Computed values

According to r2SCAN+rVV10 with HSE06 band edges, N on Se's site in Ag2CdSiTeSe3 [Cm] (site 2a at 0.85 0 0.7) has a trap level E$_t$ − E$_v$ (0/-1) of 0.10 eV and a trap depth E$_c$ − E$_t$ (0/-1) of 1.11 eV.

At the DFT (r2SCAN) level, a (111) slab of Fe$_2$Nb$_4$N [Fd$\bar{3}$m, no. 227] (outermost layer 3 Nb, subsurface NbN$_3$) shows a work function Φ of 3.7 eV.

At the r2SCAN+rVV10 level, a (10$\bar{1}$) slab of Bi$_3$AsS$_6$ [P2$_1$/m, no. 11] (outermost layer S, subsurface Bi, from the bulk band edges) shows an ionisation energy of 5.7 eV.

According to DD-RSH-CAM, Pm on Ag's site in AgZnAlF6 [P-31c] (remark: further charges may be stable; 4f levels left out) has a trap level E$_t$ − E$_v$ (+2/+1) of 7.35 eV and a trap depth E$_c$ − E$_t$ (+2/+1) of 1.33 eV.